[PBE+D3(BJ)] PtSSe (No. 12), neutral Se monovacancy, 36-atom simulation cell: density of states N(E) averaged over approximately EF ± 0.4 eV = 0.244 states/eV per atom
[DFT-LDA] ordered PtS0.75Se1.25 (No. 156) (remark: doubtful): density of states N(E) averaged over approximately EF ± 0.4 eV = 0.234 states/eV per atom
[DFT (PBEsol)] breithauptite (NiSb) (P63/mmc), neutral Sb vacancy, 48-atom cell: density of states N(E) averaged over approximately EF ± 0.4 eV = 0.636 states/eV per atom
[rSCAN] V2FeCoPd6Ni6 (I-42m): density of states N(E) averaged over approximately EF ± 0.4 eV = 0.840 states/eV per atom, near-EF spin polarization = -24.25 %, largest local spin magnetic moment μ_spin = 3.346 μB
[r2SCAN meta-GGA] Sn4Ge3C (No. 215): density of states N(E) averaged over approximately EF ± 0.4 eV = 0.131 states/eV per atom
[BLYP] MoCoSi (No. 216) (remark: doubtful: the average over energy may be far from the value at the Fermi level itself, and can even change the other way): density of states N(E) averaged over approximately EF ± 0.4 eV = 1.045 states/eV per atom, near-EF spin polarization = 35.37 %
[DFT (PBEsol)] Au4CoCuSn2 (No. 107) (remark: doubtful: the average over energy may be far from the value at the Fermi level itself, and can even change the other way): density of states N(E) averaged over approximately EF ± 0.4 eV = 0.630 states/eV per atom
[PBE+D3] 3R-CaSi2 (R-3m), under -1.2% of biaxial strain in the (0001) plane (remark: doubtful): density of states N(E) averaged over approximately EF ± 0.4 eV = 0.215 states/eV per atom
[LAK] ZrTaC2 (No. 123), neutral Zr monovacancy, 32-atom simulation cell: density of states N(E) averaged over approximately EF ± 0.4 eV = 0.221 states/eV per atom
[r2SCAN meta-GGA] LaOs4As12 (Im-3): density of states N(E) averaged over approximately EF ± 0.4 eV = 0.295 states/eV per atom
[optB88-vdW] Zr2TiN3 (No. 10), Pb-for-Zr substitution (site 3 of 3), 1/8 substitution: density of states N(E) averaged over approximately EF ± 0.4 eV = 0.374 states/eV per atom
[DFT (PBE)] RuAl (P4/mmm), neutral Ru-on-Al antisite, under -2.4% of biaxial strain in the (001) plane, 32-atom cell: density of states N(E) averaged over approximately EF ± 0.4 eV = 0.785 states/eV per atom
[vdW-DF-cx] D019 WCo3 (No. 194): density of states N(E) averaged over approximately EF ± 0.4 eV = 0.855 states/eV per atom, near-EF spin polarization = -3.25 %, largest local spin magnetic moment μ_spin = 0.188 μB
[DFT (PBEsol)] KNi2Se2 (I4/mmm), Mn substituting for Ni, 1 in 10: density of states N(E) averaged over approximately EF ± 0.4 eV = 1.009 states/eV per atom, near-EF spin polarization = 10.20 %, total spin moment ms of the cell = 2.672 μB, largest local spin magnetic moment μ_spin = 2.990 μB
[rev-vdW-DF2] A15 Ti3Ir (Pm-3n) (remark: doubtful: the average over energy may be far from the value at the Fermi level itself, and can even change the other way): density of states N(E) averaged over approximately EF ± 0.4 eV = 1.316 states/eV per atom
[DFT (PBE)] NbW3Si3Ge (No. 25): density of states N(E) averaged over approximately EF ± 0.4 eV = 0.610 states/eV per atom